Ga4HfTa2 [I4/mmm, no. 139] by DFT-r2SCAN → unscreened Drude plasma frequency ħω_p 2.82 eV, unscreened plasma energy (minimum over polarisation directions) 2.66 eV, lowest plasmon excitation energy 17.26 eV, α_s (opaque sample) 45 %, visible light transmission (VLT) through a 10 nm film 25 %, spectral width of the indefinite-permittivity range 0.00 eV
Cu2Ga [Pnma, no. 62] by DFT-r2SCAN → unscreened Drude plasma frequency ħω_p 8.43 eV, unscreened plasma energy (minimum over polarisation directions) 8.26 eV, lowest plasmon excitation energy 16.10 eV, Q_LSP (−ε′/ε″) at 633 nm 0.99, α_s (opaque sample) 23 %, visible light transmission (VLT) through a 10 nm film 28 %
CuAgZn [P4/nmm] by DFT-r2SCAN → unscreened Drude plasma frequency ħω_p 8.69 eV, unscreened plasma energy (minimum over polarisation directions) 7.66 eV, lowest plasmon excitation energy 2.85 eV, width Δ(ħω) of the transparency band above the plasmon 0.00 eV, Q_LSP (−ε′/ε″) at 633 nm 6.2, α_s (opaque sample) 14 %
CaBe2Ge2-type As2Pt2Sr by DFT-r2SCAN → unscreened Drude plasma frequency ħω_p 4.18 eV, unscreened plasma energy (minimum over polarisation directions) 2.33 eV, Q_LSP (−ε′/ε″) at 633 nm 0.49, α_s (opaque sample) 43 %, visible light transmission (VLT) through a 10 nm film 42 %, average interband dielectric loss factor ε″ over the 800–2500 nm band 28
Au4CaPt2 [I4/mmm, no. 139] by DFT-r2SCAN → unscreened Drude plasma frequency ħω_p 4.59 eV, unscreened plasma energy (minimum over polarisation directions) 3.56 eV, Q_LSP (−ε′/ε″) at 633 nm 0.41, α_s (opaque sample) 39 %, visible light transmission (VLT) through a 10 nm film 32 %, spectral width of the indefinite-permittivity range 0.00 eV
Ag8GaIn4 [Pmm2, no. 25] by DFT-r2SCAN → unscreened Drude plasma frequency ħω_p 6.21 eV, unscreened plasma energy (minimum over polarisation directions) 5.01 eV, lowest plasmon excitation energy 9.70 eV, Q_LSP (−ε′/ε″) at 633 nm 1.7, α_s (opaque sample) 17 %, visible light transmission (VLT) through a 10 nm film 26 %
Pd8Sn2Ti [C2/m, no. 12] by DFT-r2SCAN → unscreened Drude plasma frequency ħω_p 3.17 eV, unscreened plasma energy (minimum over polarisation directions) 2.75 eV, Q_LSP (−ε′/ε″) at 633 nm 0.23, α_s (opaque sample) 37 %, visible light transmission (VLT) through a 10 nm film 17 %, spectral width of the indefinite-permittivity range 0.00 eV
NiPd [Pmma, no. 51] by DFT-r2SCAN → unscreened Drude plasma frequency ħω_p 5.81 eV, unscreened plasma energy (minimum over polarisation directions) 5.60 eV, lowest plasmon excitation energy 7.83 eV, Q_LSP (−ε′/ε″) at 633 nm 0.56, α_s (opaque sample) 30 %, visible light transmission (VLT) through a 10 nm film 23 %